First-principles data

Formula; Symmetry; Case; Functional; Remark; Isotropic hyperfine parameter a(⁹³Nb) [MHz]
monoclinic HfO2; P21/c; F on O's site next to Nb on Hf's site, charge 0, spin 1, on the O site with 3 Hf at a mean 2.08 Å, about C1 symmetry, nucleus: Nb with 6 O at 2.09 to 2.27 Å and 1 F at 2.22 Å, part of the defect and with the most spin; HSE06 hybrid DFT; "transition-metal guests' couplings missed their lab check; much of the isotropic part may be the PAW potential's error; the PAW potential put a test molecule's isotropic part far off; the orbital term is left out, and may be large"; -278